DFT results

AgMg2InS4 in Pmn21 was studied in DD-r2SCANH with spin-orbit coupling, where its calculated band gap equals 3.61 eV.